Calculated properties

Formula; Symmetry; Functional; Remark; Result
olivine cadmium orthogermanate; -; r2SCAN shifted to the HSE06 gap; -; "refractive index at 589 nm for light polarized along a 1.92; RI at 589 nm (along b) 1.94; n (E ∥ c, λ = 589 nm) 1.96"
BaRh2Si2; I4/mmm, No. 139; r²SCAN; -; "dNN(Rh–Si) 2.35 angstrom; dNN(Ba–Si) 3.47 angstrom"
GdTbAg2S4; Cmm2, No. 35; HSE; 4f levels left out; calculated direct gap Eg^dir 2.23 eV
Ti6Rh7Ga16; Fm-3m, No. 225; r²SCAN; -; "Drude plasma frequency 2.33 eV; rms Fermi velocity ⟨v_F²⟩^(1/2) 2.61 ×10⁵ m/s; ρλ 26.2 ×10⁻¹⁶ Ω m²"
SrCeS3; Pnma, No. 62; r2SCAN + spin-orbit coupling; -; "hole-band spin splitting 0.00 meV; spin-splitting parameter α of the valence band 0.00 eV Å; conduction-band spin splitting 0.00 meV; conduction-band spin-splitting constant α 0.00 eV Å"
Fr2NiCl5; P4/mmm, No. 123; r2SCAN+U+rVV10; -; "dNN(Ni–Cl) 2.25 angstrom; dNN(Fr–Cl) 3.58 angstrom"
C6H18ClN3O7S; P31c, No. 159; HSE; -; calculated band gap 6.71 eV
Sc2Ru5AlSi2; P4/mbm, No. 127; r²SCAN; -; atomic volume 14.8 Å3/atom